Simulation summary

| compound | symmetry | case | method | remark | highest-frequency Γ mode without LO–TO splitting [cm^-1] |
|---|---|---|---|---|---|
| RbLiCdO₂ | P3m1 | - | MACE-MPA-0 (machine-learned potential) | without LO-TO splitting | 467 |
| CaAl2O4 | P21/m | +0.8% biaxial strain in the (001) plane | r2SCAN meta-GGA | without LO-TO splitting | 733 |
| lanthanum diselenide | Immm | - | r2SCAN+D3(BJ)-ATM | without LO-TO splitting | 287 |
| Sc₃Sb₂S | Immm | - | r2SCAN meta-GGA | without LO-TO splitting | 269 |